Simulation summary

With DFT-r2SCAN, we obtain for an YVO2(SeO3)2(110) slab (No. 39) (outermost layer O, subsurface O and O) an outer atoms move out from slab middle (O) of -0.33 Å.
With DFT-r2SCAN, we obtain for a Li2Pt(11-20) slab (No. 191) (outermost layer Li2Pt, subsurface Li2Pt) an outer atoms move out from slab middle (Li) of 0.11 Å and an outer atoms move out from slab middle (Pt) of -0.20 Å.
With DFT-r2SCAN, we obtain for a Rb2Ga2O(BO3)2(010) slab (No. 14) (outermost layer O, subsurface 2 O) an outer atoms move out from slab middle (O) of -0.19 Å.
Calculations on an o-Mo9Se11(110) slab (outermost layer Se (out of MoSe3), subsurface Se, 2 Mo, MoSe2 (out of MoSe3) and Mo) with DFT-r2SCAN yield an outer atoms move out from slab middle (Se) of -0.03 Å.
Calculations on a TeO2(100) slab (No. 5) (outermost layer O, subsurface Te) with DFT-r2SCAN yield an outer atoms move out from slab middle (O) of -0.15 Å.
With DFT-r2SCAN, we obtain for a Zr2Si(100) slab (No. 140) (outermost layer a half layer of Si, subsurface Zr) an outer atoms move out from slab middle (Si) of -0.17 Å.
Calculations on an AgFe(SO4)2(110) slab (No. 12) (outermost layer O, subsurface S and O) with r2SCAN+U yield an outer atoms move out from slab middle (O) of -0.08 Å.
Calculations on the (130) surface of Ti3GaN (Cmcm) (ending in Ga over 3 Ti) with DFT-r2SCAN yield an outer atoms move out from slab middle (Ga) of 0.03 Å.
Calculations on the (100) surface of In6Se7 (P21/m) (ending in half a plane of Se over In, In, In, Se, 2 Se, half a plane of Se and In) with r2SCAN+rVV10 yield an outer atoms move out from slab middle (Se) of -0.09 Å.
Calculations on a rock-salt SrSe(100) slab (outermost layer SrSe, subsurface SrSe) with r2SCAN+rVV10 yield an outer atoms move out from slab middle (Sr) of -0.07 Å and an outer atoms move out from slab middle (Se) of 0.02 Å.
With DFT-r2SCAN, we obtain for a Sc4NiPt2Zn(11-20) slab (No. 166) (outermost layer Sc4NiPt2Zn, subsurface Sc4NiPt2Zn) an outer atoms move out from slab middle (Sc) of 0.06 Å, an outer atoms move out from slab middle (Pt) of -0.27 Å, an outer atoms move out from slab middle (Zn) of 0.05 Å and an outer atoms move out from slab middle (Ni) of -0.35 Å.
Calculations on a GaRuSbO6(100) slab (No. 102) (outermost layer 3 O, subsurface GaRuSb) with DFT-r2SCAN yield an outer atoms move out from slab middle (O) of 0.08 Å.
Calculations on a Zr3TiN4(01-12) slab (No. 166) (outermost layer a half layer of N, subsurface a half layer of Zr, a half layer of N and ZrTi) with DFT-r2SCAN yield an outer atoms move out from slab middle (N) of -0.21 Å.
With r2SCAN+rVV10, we obtain for a BaBi2Se4(130) slab (No. 63) (outermost layer BaSe, subsurface 2 Se) an outer atoms move out from slab middle (Se) of 0.27 Å and an outer atoms move out from slab middle (Ba) of -0.16 Å.
Calculations on the (10-10) surface of Zn2Mo3O8 (P63mc) (ending in half a plane of O over O) with r2SCAN+U yield an outer atoms move out from slab middle (O) of 0.19 Å.
With DFT-r2SCAN, we obtain for the (10-10) surface of LaPdP (P63/mmc) (ending in PdP over 2 La) an outer atoms move out from slab middle (Pd) of -0.19 Å and an outer atoms move out from slab middle (P) of -0.18 Å.
With DFT-r2SCAN, we obtain for a SrCuF4(001) slab (No. 140) (outermost layer a half layer of Cu, subsurface 2 F) an outer atoms move out from slab middle (Cu) of -0.98 Å.
With DFT-r2SCAN, we obtain for a Sc2RuAg3(101) slab (No. 123) (outermost layer ScAg, subsurface RuAg) an outer atoms move out from slab middle (Ag) of -0.01 Å and an outer atoms move out from slab middle (Sc) of 0.01 Å.
With DFT-r2SCAN, we obtain for a delafossite AgInO2(11-20) slab (outermost layer AgInO2, subsurface AgInO2) an outer atoms move out from slab middle (Ag) of -0.20 Å, an outer atoms move out from slab middle (In) of -0.15 Å and an outer atoms move out from slab middle (O) of 0.00 Å.
Calculations on a NaBC4O8(101) slab (No. 63) (outermost layer a half layer of O, subsurface a half layer of O, a half layer of C, a half layer of NaB, a half layer of C, a half layer of O, a half layer of O and 2 O) with DFT-r2SCAN yield an outer atoms move out from slab middle (O) of 0.04 Å.
With DFT-r2SCAN, we obtain for a Sr2RhO4(103) slab (No. 142) (outermost layer SrO (out of Sr2RhO2), subsurface O, SrRhO (out of Sr2RhO2), O, O, Sr2RhO2, O, O, Sr2RhO2 and O) an outer atoms move out from slab middle (Sr) of -0.11 Å and an outer atoms move out from slab middle (O) of -0.17 Å.
With r2SCAN+rVV10, we obtain for a C9H4MnN2O4(10-2) slab (No. 14) (outermost layer OH, subsurface H) an outer atoms move out from slab middle (O) of 0.01 Å and an outer atoms move out from slab middle (H) of -0.01 Å.
With DFT-r2SCAN, we obtain for a K2BeF4(100) slab (No. 62) (outermost layer KF, subsurface K) an outer atoms move out from slab middle (F) of -0.02 Å and an outer atoms move out from slab middle (K) of -0.19 Å.
With DFT-r2SCAN, we obtain for a half-Heusler ScAuSn(100) slab (outermost layer a half layer of Au, subsurface ScSn) an outer atoms move out from slab middle (Au) of -0.47 Å.